| compound | space group | case | method | lattice thermal conductivity along the most conductive direction at 300 K (BTE, r2SCAN+U) [W m⁻¹ K⁻¹] | directionally averaged isotopically pure lattice thermal conductivity κ_lat at 300 K from the Boltzmann transport equation with r²SCAN+U [W m⁻¹ K⁻¹] | four-phonon scattering fraction for heat-carrying modes at 300 K from the Boltzmann transport equation with r2SCAN+U [%] | phonon mean free path at 50% cumulative lattice thermal conductivity at 300 K (BTE, r2SCAN+U) [nm] | lattice thermal conductivity along the a axis at 300 K from the Boltzmann transport equation with r2SCAN+U [W m⁻¹ K⁻¹] | lattice contribution to the thermal conductivity along b at 300 K (Peierls–Boltzmann equation, r2SCAN with a Hubbard U correction) [W m⁻¹ K⁻¹] |
|---|---|---|---|---|---|---|---|---|---|
| LiMgVO4 | Imma | temperature: 300 | r2SCAN+U | 6.80 | 5.53 | 13.0 | 20.0 | 4.16 | 6.80 |